Simulation summary

Calculations on a surface O atom (bonded to H and 2 Hf, and to Zr of the adsorbate; 1.1 Å below the adsorbate-free surface's top heavy atom) beside the adsorbed product of the step O-H* + Zr(NMe2)4 → O-Zr(NMe2)3* + HNMe2 on amorphous HfO2 with 6.7 OH groups/nm² (surface coverage 0.84 nm⁻²) with PBEsol ΔSCF on r2SCAN+rVV10 geometries (remark: its lab check passed, but had no case like this; one small patch, and a learned potential made the glass; the product may have lower forms) yield an EB(O 1s) (adsorbate-free surface E_vac = 0, calibrated to one experimental line) of 536.80 eV and a ΔBE(O 1s) vs. the substrate peak of 2.28 eV.
Calculations on the decomposition of surface-bound MoO2I2 to surface-bound MoO2I and I on Mo(321) with 16.2 coadsorbed B atoms per nm² (periodic surface cell of 1.11 square nanometres) with RPBE//rev-vdW-DF2 (remark: it may split as it lands; the search may have missed a lower arrangement of the layer; no saddle was found on the path; the top lies below the separated reactants or products) yield an Ea along the proposed path (from the adsorbed reactant) of -0.31 eV.